First-principles data

According to r2SCAN+rVV10, trigonal Mn₂GeI₆ (P3̄1m) (remark: not the ground state) has a magnetic moment of 1.11 μB/atom.
According to r2SCAN, AgCo2NiF8 (Cmmm) (remark: not the ground state) has a magnetic moment of 0.75 μB/atom.
At the AM05 level, the (101) tetragonal MnAl surface (I4₁/amd) (9.9-Å-thick slab) shows a magnetic moment of 1.39 μB/atom.
At the r2SCAN+D3(BJ) level, the (101̄0) hexagonal Nb₂Cu₃Al surface (P6₃/mmc) (8.5-Å-thick slab) shows a magnetic moment of 0.08 μB/atom.
According to HISS, the (110) tetragonal CrRh surface (P4/mmm) (9.2-Å-thick slab) has a magnetic moment of 1.85 μB/atom.
At the HSE06 level, the (001) orthorhombic FeCo₃Ge surface (Cmcm) (7.9-Å-thick slab) shows a magnetic moment of 1.71 μB/atom.
According to PBEsol, the (001) monoclinic TiTaO₄ surface (P2₁/c) (10.1-Å-thick slab) has a magnetic moment of 0.00 μB/atom.
At the optPBE-vdW level, the (101̄1) trigonal U₂PN₂ surface (P3̄m1) (8.7-Å-thick slab) shows a magnetic moment of 0.55 μB/atom.
According to LDA, the (100) surface of Pu2Ni2Sn (P4/mbm) (10.5 Å film) (remark: not the ground state) has a magnetic moment of 2.06 μB/atom.
At the HSE06 level, monoclinic FePd₈Cu₂ (C2/m) shows a magnetic moment of 0.53 μB/atom.
According to HSE06, the (110) tetragonal Rh₄Co surface (I4/m) (4.2-Å-thick slab) has a magnetic moment of 1.60 μB/atom.
At the PBEsol level, monoclinic Fe₆PtNi₂ (C2/m) shows a magnetic moment of 1.87 μB/atom.
According to r2SCAN, the (001) monoclinic FrVTe₂ surface (C2/c) (11.3-Å-thick slab) has a magnetic moment of 0.50 μB/atom.
According to TASK, orthorhombic NdRu₂CP (Cmcm) has a magnetic moment of 0.68 μB/atom.
According to r2SCAN, monoclinic ZrVS₄ (Pc) has a magnetic moment of 0.17 μB/atom.
According to PBEsol, the (110) α-MnO₂ surface (20.6-Å-thick slab) (remark: not the ground state) has a magnetic moment of 1.00 μB/atom.